Computed values

| formula | symmetry | case | method | remark | result |
|---|---|---|---|---|---|
| wurtzite GaN | P63mc | Pd on Ga's site, charge +1, spin 1, about C3v symmetry, nucleus: Ga with 4 N at 1.93 to 1.94 Å, 3.24 Å from the atom with the most spin, mean of 6 alike | PBEsol on HSE06 geometries | - | e²qQ/h for ⁶⁹Ga 7.06 MHz; Voronoi spin population of the atom 0.009 electrons |
| hydroxylated wurtzite ZnO(0001), with 5.6 bridging OH per nm² | - | surface O atom (bonded to Zn, and to In of the adsorbate; accepting an H bond from O; 0.6 Å above the adsorbate-free surface's top heavy atom) beside the adsorbed product of the step O-In(NMe2)2* + H2O → O-In(NMe2)(OH)* + HNMe2 (earlier: In(NMe2)3 monomer binds at O-H and loses NMe2 as HNMe2), coverage 0.92 per nm² | r2SCAN ΔSCF on r2SCAN+rVV10 geometries | its lab check passed, but had no case like this; the slab has an unscreened polarization field; the product may have lower forms | O 1s final-state shift vs. the substrate line 0.00 eV |
| Hf1 O4 Zr1 | Pc | La$_{\mathrm{Hf}}$-Ti$_{\mathrm{Hf}}$, polar orthorhombic phase, Hf and Zr in alternate (001) planes, charge 0, spin 1/2, about C1 symmetry, nucleus: Zr with 7 O at 2.03 to 2.29 Å, 2.26 Å from the atom with the most spin | r2SCAN on HSE06 geometries | not checked against measurements; a lower, rearranged state exists | quadrupole interaction constant eQV_zz/h for zirconium-91 -30.9 MHz |
| H interstitial in 3:1:2 (In:W:Zn) amorphous In-W-Zn oxide | - | 155-atom sample no. 1 | HSE06 (relaxed in HSE06) + transition-state theory with r2SCAN prefactors | a learned potential made the glass; the activation energy is too high, to judge by measurements on In-Ga-Zn oxides | log10 defect diffusivity (cm²/s), 100 °C, E$_{F}$ at conduction band minimum, trapping at q = -1 -15.7; log10 defect diffusivity (cm²/s), 200 °C, E$_{F}$ at conduction band minimum, trapping at q = -1 -12.7; log10 defect diffusivity (cm²/s), 300 °C, E$_{F}$ at conduction band minimum, trapping at q = -1 -10.9; log10 defect diffusivity (cm²/s), 400 °C, E$_{F}$ at conduction band minimum, trapping at q = -1 -9.6 |
| single aluminum atom supported on bare m-ZrO$_{2}$($\bar{1}$11) | - | - | r2SCAN+rVV10 | - | nearest-neighbor O distance at the lowest-energy site 1.89 Å; z$_{ad}$ − z$_{top}$(clean) at the lowest-energy site 0.80 Å; Bader partial charge at the energetically preferred site 0.94 e; unsigned Hirshfeld spin moment of the adatom in its ground-state adsorption site 0.41 Bohr magnetons |
| amorphous InGaZnO_x (In/Ga/Zn molar ratio 1/3/2) | - | 14 non-hydroxyl O atoms (those within 4 Å of the defect) at interstitial H (charge +1; as a hydroxyl; nearest metals Zn at 2.3 Å, In at 2.6 Å, Ga at 2.8 Å, Zn at 2.9 Å and Ga at 2.9 Å) | r2SCAN | not checked against measurements; a learned potential made the glass; includes a lasting rearrangement of the glass; without the cell's charged background, about 0.2 eV higher per unit of positive charge | average initial-state O 1s core-level binding energy shift relative to the same atoms in the defect-free structure -0.08 eV |
| C$_{2}$H$_{4}$ on the Al-terminated (100) surface of NiAl | - | - | RPBE//rev-vdW-DF2 | the same calculation in rev-vdW-DF2 missed its lab check on binding energies | adsorption free energy in the harmonic approximation at 200 °C and 10 Pa -0.06 eV; adsorption free energy in the harmonic approximation at 300 °C and 10 Pa 0.19 eV; adsorption free energy in the harmonic approximation at 400 °C and 10 Pa 0.43 eV |
| SiCl adsorbed on Co/Si-terminated CoSi(100) precovered with 13.7 Si per nm² | - | 1.17 nm² cell | RPBE//rev-vdW-DF2 | the same calculation in rev-vdW-DF2 missed its lab check on clean surfaces; the surface itself rearranges | reaction energy to form it from the gases SiH$_{4}$, HCl and H$_{2}$ -1.03 eV; coverage-induced change in adsorption energy from the clean surface (positive if weaker) -0.20 eV |